cinnabar (mercuric sulfide) (P3$_2$21, No. 154); the Wannier-Mott model (on r2SCAN's masses and permittivity) (remark: by the Wannier-Mott model); calculated binding energy of the exciton that the optical gap counts 0.09 eV